Simulation summary

Mo₂Se₂TeS, sheet, biaxial in-plane strain ε = +3%
functional: PBE
elastic strain energy: 21.48 meV atom⁻¹
average in-plane stress σ2D (+ tensile, − compressive): 3.261 N/m

Cu2O (space group Pn-3m), +1.5% biaxial strain in the (001) plane, other dimensions held
functional: PBE
calculated energy gap: 0.49 eV
expt.: unstrained Cu2O (cubic, Pn-3m): band gap = 2.17 eV (298 K)

orthorhombic PtCo₂Fe (space group Pmm2, No. 25)
functional: MACE-MPA-0 (machine-learned potential)
frequency of the lowest Γ-point optical mode (negative values denote imaginary frequencies): 82.96 cm⁻¹

orthorhombic GeSi₂O₆ (space group C222, No. 21)
functional: r²SCAN
lattice constant a: 5.119 Å
b lattice parameter: 9.025 Å
c lattice constant: 5.658 Å
ρ: 2.856 g/cc
mean nearest-neighbour distance: 1.623 Å

MnFe3 (space group Pm-3m), +1.5% biaxial strain in the (001) plane
functional: PBEsol
remark: doubtful; without LO-TO splitting
highest phonon wavenumber at q = 0 (without LO–TO splitting): 202 cm⁻¹

trigonal ordered Ga₀.₂₅Al₀.₇₅N (space group P3m1, No. 156), uniaxial [0001] strain of -0.8%
functional: LDA
frequency of the lowest Γ-point optical mode (negative values denote imaginary frequencies): 132.9 cm⁻¹

Sr2Mn2ZnSn3 (space group I4mm)
functional: r²SCAN
remark: doubtful: it includes the strain energy of another functional's geometry
E_form: -0.18 eV/atom

rhombohedral Ga₂CS (space group R3m, No. 160)
functional: PET-OMat-S (machine-learned potential)
frequency of the lowest Γ-point optical mode (negative values denote imaginary frequencies): 97.18 cm⁻¹

trigonal PdNi₂Co (space group P3m1, No. 156)
functional: EAM (force field)
bulk modulus B: 152 GPa

zinc-blende BeS (space group F4̄3m, No. 216), uniaxial [001] strain of -2%
functional: PBEsol+D3(BJ)-ATM
low-frequency dielectric constant: 7.1

monoclinic TiHfN (space group Pm, No. 6)
functional: PBEsol
electronic DOS in a window of about ±0.4 eV centered on the Fermi energy: 0.482 states/eV per atom

monoclinic ordered W₀.₅Mo₀.₅Se₂ (space group P2₁/m, No. 11)
functional: PBE+D3(BJ)
minimum first-shell distance around Mo: 2.507 Å
first-shell Mo bond distance (max.): 2.798 Å

2H-SiC (space group P6₃mc, No. 186), biaxially strained by +1.5% in the (0001) plane
functional: r²SCAN
frequency of the lowest Γ-point optical mode (negative values denote imaginary frequencies): 270.8 cm⁻¹

monoclinic SnGa₄O₈ (space group C2/m, No. 12)
functional: PBEsol
E_form: -1.92 eV/atom

rhombohedral Al₂S₃ (space group R3̄c, No. 167), (0001) biaxial strain, ε∥ = +3%, ε⊥ = 0
functional: PBE
calculated energy gap: 2.27 eV
expt.: unstrained Al2S3 (wurtzite): band gap = 4.1 eV (298 K)

trigonal ordered Hg₀.₂₅Zn₀.₇₅Se (space group P3m1, No. 156), keeping the HgZn₃S₄ lattice
functional: PBE0@PBE
calculated lowest direct band-gap energy E_dir: 2.296 eV